TlF (space group Pbcm) | HSE06 | calculated direct band gap 4.49 eV | mass density 7.34 g cm⁻³ | energy above the lowest-energy combination of other phases -176 meV atom⁻¹ [experiment: density = 8.36 g/cm³ (orthorhombic)]
LiCu3TiS4 (space group P-43m) | HSE06 | calculated direct band gap 3.04 eV
galena (lead(II) sulfide) | HSEsol | calculated direct band gap 0.60 eV | mass density 7.76 g cm⁻³ | energy above the lowest-energy combination of other phases -306 meV atom⁻¹ [experiment: smallest direct gap = 0.41 eV (rocksalt, 300 K, direct), density = 7500 kg/m³, or 7.5 g/cm³ (cubic, 299 K)]
LuOF (lutetium oxyfluoride) (space group P4/nmm) | HSE06 | calculated direct band gap 6.37 eV